Computed values

compound	space group	system	method	remark	E_f [eV/atom]	measured
Ta7Se12	C2/m	sheet, 1 layer	r2SCAN	doubtful: it includes the strain energy of another functional's geometry	-0.9	-
Au4SiO4	P42/n	-	WC	doubtful: it includes the strain energy of another functional's geometry	-0.7	-
Rb2Sb2Al2O7	P-3m1	-	r2SCAN	-	-2.4	-
InCuTe2	Pmn21	-	PBEsol	-	-0.2	InCuTe2 (I-42d): formation enthalpy = -107.1 kJ/mol
Al3Sc2Ge2	C2/m	-	LDA	doubtful: it includes the strain energy of another functional's geometry	-0.6	-
CsK2OCl	P4/mbm	-	r²SCAN-L	-	-1.5	-
Pt3Ti2Se10	C2/m	-	SevenNet-l3i5 (machine-learned potential)	doubtful: it includes the strain energy of another functional's geometry	-0.7	-
SnW2TaS8	Cm	-	mBEEF	doubtful: it includes the strain energy of another functional's geometry	-0.6	-